RbKSr₂Bi₂ (space group P4mm, tetragonal); hybrid DFT (HSE06); unit cell dimension a 5.721 Å; lattice constant c 8.681 Å; crystallographic density Dx 4.195 g/cm3; mean NN distance 3.465 Å; mean Rb NN distance 3.662 Å
YIr₂ (space group P6₃/mmc, hexagonal), tantalum at the yttrium position (TaY), with 25% tantalum; WC; average DOS within approximately ±0.4 eV of the Fermi level 0.697 states/eV per atom
Ag₅InSn (space group P4/mmm, tetragonal), neutral tin-on-silver antisite defect (SnAg) (12-fold site), calculated in a cell of 28 atoms; DFT (r2SCAN) (remark: doubtful); average DOS within approximately ±0.4 eV of the Fermi level 0.319 states/eV per atom
Fr₃Bi (110) surface (space group Fm3̄m, cubic), 13.3 Å thick film; r²SCAN+SOC; vacuum work function 1.96 eV
Mg₃Ir₃ZnGa₂ (space group P6̄2m, hexagonal), platinum at the iridium position (PtIr), substituted fraction x = 1/9; rMS-RPBEl (remark: doubtful: it includes the strain energy of another functional's geometry); energy of substitution -0.71 eV
Mg₂YNi (space group Cmcm, orthorhombic); SevenNet-l3i5 (machine-learned potential); wavenumber of the lowest-lying optical phonon at the Brillouin zone centre (negative if imaginary) 73.87 cm^-1
MoZn₃ (111) surface (space group Pm3̄m, cubic), 8.8 Å thick film; DFT (r2SCAN); E_surf 2.01 J/m2
Hf₂ZrPdNiCuAl₃ (space group Pm, monoclinic); PET-OMat-S (machine-learned potential); bulk modulus K 126 GPa
Sc₅GeTe₄ (100) surface (space group I4/m, tetragonal), 18.2 Å thick film; hybrid DFT (HSE06); average DOS within approximately ±0.2 eV of the Fermi level 0.375 states/eV per atom
CdZnSe₂ (space group Pmn2₁, orthorhombic), neutral vacant cadmium site (VCd), 32-atom cell, μi = μi(pure element); MACE-MPA-0 (machine-learned potential); formation energy 2.14 eV
Ta₆PdPt (space group Pm3̄, cubic); mBEEF; formation energy -0.35 eV/atom
Bi₂FeAlO₆ (space group R3̄, rhombohedral); hybrid DFT (HSE06) (remark: not the ground state); calculated largest energy gap near the Fermi level 2.781 eV; calculated gap between the highest occupied and lowest unoccupied levels 2.781 eV; largest local spin magnetic moment μ_spin 4.187 μB